DFT results

binary-encounter-Bethe (BEB) theory on Hartree-Fock orbitals with an ωB97M-V threshold gives gaseous AlBr2I (name: dibromoiodoaluminium) (remark: not checked against measurements) a total electron-impact ionization cross section at 100 eV of 13.9 Å², a total electron-impact ionization cross section at 200 eV of 10.2 Å², a total electron-impact ionization cross section at 500 eV of 5.62 Å² and a total electron-impact ionization cross section at 1000 eV of 3.32 Å².
r²SCAN on r²SCAN+rVV10 geometries gives a Cl atom (bonded to Si of the surface) of reacted SiHCl3 (split into Cl2HSi (on Ge) and Cl (on Si)) on (100)-oriented Si0.5Ge0.5 with a bare surface (tilted dimers, p(2×2) superstructure) (at a coverage of 0.82/nm²) (remark: one random arrangement of the alloy; other products may be lower) a Bader charge of Cl (ground state) of -0.76 e, a Bader charge of Cl (with the core hole, counting its charge) of -0.03 e and an adsorbate's gain of Bader electrons with the core hole (which overstates the charge transfer) of 0.19.
binary-encounter-Bethe (BEB) theory on Hartree-Fock orbitals with an ωB97M-V threshold predicts that gaseous HfF4(CO) (name: carbonyltetrafluorohafnium) (remark: not checked against measurements; its ionization threshold is unsure; Hartree-Fock's electronic state may differ from DFT's) has a total electron-impact ionization cross section at 15 eV of 0.0296 Å², a total electron-impact ionization cross section at 20 eV of 0.729 Å², a total electron-impact ionization cross section at 30 eV of 3.57 Å², a total electron-impact ionization cross section at 50 eV of 6.76 Å², a total electron-impact ionization cross section at 70 eV of 8.27 Å² and a total electron-impact ionization cross section at 100 eV of 9.06 Å².
r²SCAN with a full core hole predicts that an O atom (neighbours Zn at 1.94 Å (which has 4 O), In at 2.16 Å (6 O), In at 2.20 Å (5 O)) in amorphous InGaZnO_x (In/Ga/Zn molar ratio 5/1/6) (non-defective cell, melt-quench realization 1, spectrum broadened by 1 eV, photon energies calibrated using the experimental ZnO peak) (remark: such values missed their lab check; a learned potential made the glass) has an onset of the O K-edge absorption (where the cross-section reaches 0.25 Mb) of 530.95 eV, a centroid of the O K-edge absorption (over 528 to 548 eV) of 538.22 eV, a peak energy of the O K-edge absorption (1st of 4 peaks) of 532.8 eV, a peak energy of the O K-edge absorption (2nd of 4 peaks) of 536.1 eV, a peak energy of the O K-edge absorption (3rd of 4 peaks) of 538.7 eV and a peak energy of the O K-edge absorption (4th of 4 peaks) of 542.6 eV.